Simulation summary

zinc-blende BeTe by HSE06 hybrid DFT -> calculated maximum bandgap in the neighbourhood of the Fermi energy 2.787 eV, calculated energy gap between occupied and unoccupied states 2.787 eV; vs expt.: band gap = 2.8 eV (zinc blende, 300 K, indirect, optical reflection)
Al₃InP₂As₂ (No. 6), neutral Al vacancy defect (Vac_Al) (site 2 of 3), 32-atom host supercell by HSE06 hybrid DFT -> calculated maximum bandgap in the neighbourhood of the Fermi energy 1.053 eV, calculated energy gap between occupied and unoccupied states 0.000 eV
NiCN₂ (No. 63), neutral C-on-N antisite defect (C_N), 32-atom host supercell by HSE06 hybrid DFT -> calculated maximum bandgap in the neighbourhood of the Fermi energy 1.744 eV, calculated energy gap between occupied and unoccupied states 0.000 eV, maximum site-projected spin moment 1.566 μ_B
monoclinic Mo₂HfO₈ (No. 15) by r2SCAN+rVV10 -> calculated maximum bandgap in the neighbourhood of the Fermi energy 3.308 eV, calculated energy gap between occupied and unoccupied states 3.308 eV
Bi₂O₂Se (No. 139), Te atom occupying a Se lattice site (Te_Se), doped with 7.69% tellurium by MS1 -> calculated maximum bandgap in the neighbourhood of the Fermi energy 0.549 eV, calculated energy gap between occupied and unoccupied states 0.549 eV
PdK₅O₂I (No. 123), neutral O vacancy defect (Vac_O), 36-atom host supercell by r2SCAN+D3(BJ) -> calculated maximum bandgap in the neighbourhood of the Fermi energy 0.441 eV, calculated energy gap between occupied and unoccupied states 0.190 eV
α-RbN3 (I4/mcm) by HSE06 hybrid DFT -> calculated maximum bandgap in the neighbourhood of the Fermi energy 5.551 eV, calculated energy gap between occupied and unoccupied states 5.551 eV
MnGeCl₄ (No. 12), neutral Mn vacancy defect (Vac_Mn), 36-atom host supercell by DD-r2SCANH -> calculated maximum bandgap in the neighbourhood of the Fermi energy 2.329 eV, calculated energy gap between occupied and unoccupied states 1.928 eV, cell spin magnetic moment 23 μ_B, maximum site-projected spin moment 4.606 μ_B
Hg₆BeTe₇ (No. 146), neutral Te vacancy defect (Vac_Te) (site 2 of 3), 28-atom host supercell by B3PW91 -> calculated maximum bandgap in the neighbourhood of the Fermi energy 1.721 eV, calculated energy gap between occupied and unoccupied states 1.721 eV
theta-Al₂O₃, H atom occupying an O lattice site (H_O) (site 1 of 3), doped with 8.33% hydrogen by CAM-B3LYP -> calculated maximum bandgap in the neighbourhood of the Fermi energy 5.032 eV, calculated energy gap between occupied and unoccupied states 4.542 eV, cell spin magnetic moment 1 μ_B, maximum site-projected spin moment 0.242 μ_B; vs expt.: undoped Al2O3 (θ, C2/m): band gap = 7.4 eV
NaSc2BiO6 (R3), Ca substituting for Na, 1 in 4 by DFT (PBEsol) -> calculated maximum bandgap in the neighbourhood of the Fermi energy 2.686 eV, calculated energy gap between occupied and unoccupied states 0.000 eV
CdSnZnO3 (P21/m), neutral Zn-on-Cd antisite, 24-atom cell by HSE06+D3(BJ) -> calculated maximum bandgap in the neighbourhood of the Fermi energy 1.569 eV, calculated energy gap between occupied and unoccupied states 1.569 eV
Sc2In3GaN6 (C2/m), neutral Ga-on-In antisite (site 1 of 2), 36-atom cell by r2SCAN+D3(BJ) -> calculated maximum bandgap in the neighbourhood of the Fermi energy 1.050 eV, calculated energy gap between occupied and unoccupied states 1.050 eV
CaLa2Se4 (P2/m), Na substituting for Ca, 1 in 4 by HSE06 hybrid DFT -> calculated maximum bandgap in the neighbourhood of the Fermi energy 2.125 eV, calculated energy gap between occupied and unoccupied states 0.000 eV
SnTiS₄ (No. 17), neutral S-on-Sn antisite defect (S_Sn), 24-atom host supercell by DFT (PBEsol) -> calculated maximum bandgap in the neighbourhood of the Fermi energy 0.677 eV, calculated energy gap between occupied and unoccupied states 0.677 eV
CoY₂S₂Te₂O₁₄ (No. 2), Lu atom occupying an Y lattice site (Lu_Y), substituted fraction x = 1/4 by r2SCAN meta-GGA -> calculated maximum bandgap in the neighbourhood of the Fermi energy 1.751 eV, calculated energy gap between occupied and unoccupied states 1.751 eV
8H-ZnS, vanadium atom occupying a Zn lattice site (site 2 of 4), substituted fraction x = 1/24 by r2SCAN+D3(BJ)-ATM (remark: doubtful: the run may have ended in a false, metastable or unconverged electronic or spin state) -> calculated maximum bandgap in the neighbourhood of the Fermi energy 0.940 eV, calculated energy gap between occupied and unoccupied states 0.000 eV; vs expt.: undoped ZnS (8H, P63mc): band gap = 3.83 eV
orthorhombic SrSnO3 (Pnma), Ca substituting for Sr, 1 in 8 by r2SCAN+D3(BJ) -> calculated maximum bandgap in the neighbourhood of the Fermi energy 2.698 eV, calculated energy gap between occupied and unoccupied states 2.698 eV; vs expt.: undoped SrSnO3 (perovskite, Pnma): optical gap = 4.06 eV
VGa₃O₇ (No. 160), Cd atom occupying a Ga lattice site (Cd_Ga), substituted fraction x = 1/9 by MGGAC -> calculated maximum bandgap in the neighbourhood of the Fermi energy 3.497 eV, calculated energy gap between occupied and unoccupied states 0.000 eV
KSb₄F₁₃ (No. 82), neutral Sb vacancy defect (Vac_Sb), 36-atom host supercell by DD-r2SCANH (remark: doubtful) -> calculated maximum bandgap in the neighbourhood of the Fermi energy 4.816 eV
LiAgSO4 (I-4) by DD-r2SCANH -> calculated maximum bandgap in the neighbourhood of the Fermi energy 6.930 eV, calculated energy gap between occupied and unoccupied states 6.930 eV
In2Ga3PSb4 (Cm), neutral Ga vacancy (next to 3 P and 1 Sb), 30-atom cell by HSE06 hybrid DFT -> calculated maximum bandgap in the neighbourhood of the Fermi energy 0.656 eV, calculated energy gap between occupied and unoccupied states 0.000 eV
Y₂SSeH₂ (No. 164) by HSE06 hybrid DFT -> calculated maximum bandgap in the neighbourhood of the Fermi energy 2.783 eV, calculated energy gap between occupied and unoccupied states 2.783 eV
2H-CrS₂, neutral S self-interstitial (Sᵢ), 24-atom host supercell by HSE06 hybrid DFT -> calculated maximum bandgap in the neighbourhood of the Fermi energy 0.395 eV, calculated energy gap between occupied and unoccupied states 0.395 eV
ZnCd₂S₂Se (No. 146) by GW (G0W0 from r2SCAN) -> calculated maximum bandgap in the neighbourhood of the Fermi energy 1.876 eV, calculated energy gap between occupied and unoccupied states 1.876 eV
CsSiTe3 (Cc) by HSE06 hybrid DFT -> calculated maximum bandgap in the neighbourhood of the Fermi energy 2.087 eV, calculated energy gap between occupied and unoccupied states 2.087 eV
KAcCl4 (P4/mmm), Ba substituting for K, 1 in 4 by r2SCAN+D4 -> calculated maximum bandgap in the neighbourhood of the Fermi energy 5.231 eV, calculated energy gap between occupied and unoccupied states 0.000 eV
Al₆PAs₅ (No. 115), neutral As-on-Al antisite defect (As_Al) (site 2 of 3), 48-atom host supercell by AK13 -> calculated maximum bandgap in the neighbourhood of the Fermi energy 0.805 eV, calculated energy gap between occupied and unoccupied states 0.530 eV
Cs2Pt3S4 (Fmmm), neutral Pt-on-S antisite, 36-atom cell by DD-PBE0 -> calculated maximum bandgap in the neighbourhood of the Fermi energy 2.555 eV, calculated energy gap between occupied and unoccupied states 2.555 eV
Ge₂SeTe (No. 160), Br atom occupying a Te lattice site (Br_Te), substituted fraction x = 1/7 by HSE06 hybrid DFT -> calculated maximum bandgap in the neighbourhood of the Fermi energy 0.909 eV, calculated energy gap between occupied and unoccupied states 0.000 eV
CdCl₂, neutral Cd vacancy defect (Vac_Cd) in a sheet, 36-atom host supercell by WC -> calculated maximum bandgap in the neighbourhood of the Fermi energy 4.015 eV, calculated energy gap between occupied and unoccupied states 0.000 eV
HfSnPt2S8 (P1), neutral S interstitial, 24-atom cell by r2SCAN+D3(BJ) -> calculated maximum bandgap in the neighbourhood of the Fermi energy 1.013 eV, calculated energy gap between occupied and unoccupied states 1.013 eV